Computed values

When Fe8Co3Ni [P4/mmm] is calculated with r²SCAN, the volumetric mass density is 8.22 g/cm3, the energy above the lowest-energy combination of other phases is 11 meV per atom, the energy of cohesion is 4.81 eV atom⁻¹ and the DOS at the Fermi level is 0.29 per eV per atom.
When monoclinic ScAgO₂ [#13] is calculated with r²SCAN, the volumetric mass density is 5.62 g/cm3, the energy above the lowest-energy combination of other phases is 102 meV per atom and the energy of cohesion is 5.54 eV atom⁻¹.
We ran GGA-PBEsol on K2AgAu2 [Immm] and found that its volumetric mass density is 7.20 g/cm3, its energy above the lowest-energy combination of other phases is 0 meV per atom and its DOS at the Fermi level is 0.25 per eV per atom.
We ran r²SCAN on hexagonal Ta₃BiS₆ [#193] and found that its volumetric mass density is 7.54 g/cm3, its energy above the lowest-energy combination of other phases is 22 meV per atom and its energy of cohesion is 5.47 eV atom⁻¹.
We ran r²SCAN+U on monoclinic V₂HfO₆ [#12] and found that its volumetric mass density is 5.10 g/cm3 and its energy above the lowest-energy combination of other phases is 57 meV per atom.
When cubic AlCu [#221] is calculated with r²SCAN+rVV10, the volumetric mass density is 5.86 g/cm3, the energy above the lowest-energy combination of other phases is 66 meV per atom, the energy of cohesion is 4.10 eV atom⁻¹ and the DOS at the Fermi level is 0.26 per eV per atom. Measurements on AlCu (body-centered orthorhombic) find a density of 5.13 g/cm³.
When orthorhombic Pb₃Ac [#63] is calculated with r²SCAN, the volumetric mass density is 10.31 g/cm3, the energy above the lowest-energy combination of other phases is 72 meV per atom, the energy of cohesion is 3.44 eV atom⁻¹ and the DOS at the Fermi level is 0.41 per eV per atom.
We ran r²SCAN+U on BaFeSi4O10 [P4/ncc] and found that its volumetric mass density is 3.35 g/cm3 and its energy above the lowest-energy combination of other phases is -1 meV per atom. Experimentally, it has a density of 3.33 g/cm³ (gillespite).